As₃S₄Cl in Pmn2₁, orthorhombic was studied in r²SCAN, where its formation energy from the elements equals -0.27 eV per atom.
A (112̄0)-oriented surface of intermetallic Sc₂Co₃Ga in P3̄m1, trigonal was studied in RPBE, where its RPBE molecular adsorption energy of N₂ equals -1.14 eV.
cobalt aluminide in Imma, orthorhombic was studied in r²SCAN, where its formation energy E_f of the most favorable swap defect between two different elements equals 1.42 eV.
Within r²SCANh, magnesium titanium oxide (Mg₂TiO₃) in P6̄m2, hexagonal is found to have an atomic volume of 9.3 Å^3/atom.
Within r²SCAN, titanium molybdenum zinc carbide (Ti₅Mo₂Zn₂C₆) in R3̄m, rhombohedral is found to have a total magnetic moment per atom of 0.00 μB per atom.
Within r²SCAN, the (10-10) surface of hcp Fe in P63/mmc is found to have a surface formation energy of 1.52 J m⁻². In the lab, Fe (phase not stated) shows a mean surface energy of 2 J/m² (high temperature, creep of wires).
Within optB86b-vdW, LiAlNb₂Se₄Cl₃ in R3, rhombohedral is found to have an atomic volume of 23.9 Å^3/atom.
Within r²SCAN+U, mercury manganese oxide (HgMn₆O₁₃) in P1̄, triclinic is found to have a G of 34 GPa and a Young's modulus of elasticity of 89 GPa.
The (0001) surface of Ta2W2O11 in R-3m was studied in r²SCAN+rVV10, where its E_vac − E_CBM (semilocal DFT) equals 5.96 eV and its depth of the valence band maximum below the vacuum level in semilocal DFT equals 9.30 eV.
Within r²SCAN, Hf₄SbN₄Te in P2/m, monoclinic is found to have a formation energy from the elements of -1.54 eV per atom.
B37N35 in Cm was studied in r²SCAN, where its atomic volume equals 9.2 Å^3/atom.
palladium platinum selenide (PdPtSe₂) in P2₁/c, monoclinic was studied in r²SCAN, where its total magnetic moment per atom equals 0.00 μB per atom.
Within r²SCAN, intermetallic HfCoRu₂Al₂ in P3̄m1, trigonal is found to have a D_calc of 9.77 g/cm^3, an energy relative to competing phases of 42 meV/atom, a cohesive energy of 5.82 eV per atom and a density of states at the Fermi level of 0.33 per eV per atom.
Within r²SCAN+U, KFeSi₄O₁₀ in P2₁2₁2, orthorhombic is found to have a site magnetic moment (max.) of 3.84 μB, a μ_0M of 0.00 T and a min(E_non-FM) − E_FM of -1 meV per magnetic atom.
Within the study of a defect (r²SCAN, against HSE06's band edges, with one trapped carrier's self-interaction removed), the Clᵢ defect in titanite-type CaSi₂O₅ in C2/c, monoclinic is found to have an energy of formation of the defect with the Fermi energy at the gap centre, in the growth limit that favours it of 5.58 eV and a mid-gap formation enthalpy ΔH_f of the Cl interstitial (Δμ_Cl = 0 relative to the element) of 4.38 eV.
The Vac_Bi (q = 0) defect in Bi₃IrSi₄Te₁₂ in R3, rhombohedral (bismuth-rich environment) was studied in r²SCAN+rVV10, where its formation energy equals 1.92 eV.
cesium lanthanum neodymium selenide (Cs₂LaNdSe₄) in P2/m, monoclinic was studied in r²SCAN+rVV10 (remark: 4f moments left out), where its total magnetic moment per atom equals 0.00 μB per atom.
Within r²SCAN+rVV10, spinel CuIr₂S₄ is found to have a D_calc of 8.09 g/cm^3, an energy relative to competing phases of -15 meV/atom, a cohesive energy of 5.01 eV per atom and a density of states at the Fermi level of 0.54 per eV per atom. Measurements on it find a density of 7.84 g/cm³ (cuproiridisite).
Within r²SCAN, intermetallic Y₄Co₇Ga in R3̄m, rhombohedral is found to have a D_calc of 7.20 g/cm^3, an energy relative to competing phases of 88 meV/atom, a cohesive energy of 4.53 eV per atom and a density of states at the Fermi level of 0.76 per eV per atom.
La3Bi5O12 in I-43m was studied in r²SCAN+U, where its bulk modulus B equals 55 GPa.
HfGe₂MoTe₃O₂F₁₆ in C2, monoclinic was studied in r²SCAN+rVV10, where its total magnetic moment per atom equals 0.00 μB per atom.
praseodymium indium arsenide (Pr₁₂In₅As₉) in P31m, trigonal was studied in r²SCAN+rVV10, where its atomic volume equals 28.2 Å^3/atom.
lithium vanadium sulfide (Li₂V₇S₈) in P3̄m1, trigonal was studied in r²SCAN, where its formation energy from the elements equals -1.31 eV per atom.
Within r²SCAN, manganese iron cobalt antimonide (MnFe₄CoSb₄) in I4̄, tetragonal is found to have a D_calc of 7.28 g/cm^3, an energy relative to competing phases of 209 meV/atom, a cohesive energy of 3.57 eV per atom and a density of states at the Fermi level of 0.53 per eV per atom.
Within r²SCAN, Mo₂COS in Cmcm, orthorhombic is found to have a formation energy from the elements of -0.37 eV per atom.
Cs₂Ni₅Co₂O₆(AsO₄)₂ in P1̄, triclinic was studied in r²SCAN+U+rVV10, where its G equals 39 GPa and its Young's modulus of elasticity equals 101 GPa.
Within r²SCAN+rVV10, Th₂O₂TeS in P4/nmm, tetragonal is found to have a total magnetic moment per atom of 0.00 μB per atom.
Within HSE06, Ba₂PdAl₂Si₃S₁₂ in I4/mcm, tetragonal is found to have a theoretical VBM–CBM gap of 3.00 eV.
Within r²SCAN, LiCaLuMg₃N₄ in Pm, monoclinic is found to have a bulk modulus B of 121 GPa.
Within r²SCAN, the Hᵢ defect in intermetallic Fe₂MnSn in P4/mmm, tetragonal is found to have an interstitial hydrogen binding energy of 0.32 eV, an effective volume of one added hydrogen atom of -1.1 Å^3, a change in total magnetization of the cell upon insertion of one H atom of -0.86 μB and a decrease in total magnetic moment on adding one H atom of 0.86 μB.
zirconium rhodium arsenide (ZrRhAs) in Pnma, orthorhombic was studied in r²SCAN, where its atomic volume equals 16.5 Å^3/atom.
Within r²SCAN, palladium thallium silicide (PdTlSi) in P2₁3, cubic is found to have a D_calc of 8.87 g/cm^3, an energy relative to competing phases of 283 meV/atom, a cohesive energy of 3.67 eV per atom and a density of states at the Fermi level of 0.40 per eV per atom.